First-principles data

Crystal, Case, Theory, Remark, Transition-state energy referenced to the reactants at infinite separation [eV]
clean Cu(111) surface, "reaction [C4H9S]* + AlH3(NMe3) → H* + [C4H9S]AlH2(NMe3) (AlH3(NMe3) = trihydrido(trimethylamine)aluminium) at a full inhibitor layer of butanethiol (bound by BuSH → C4H9S* + ½ H2; 6.1 per nm²), less one molecule per cell,, 1.48 nm² cell", r2SCAN+rVV10, not checked against measurements; the top may be a constrained point on the way into the layer, -0.13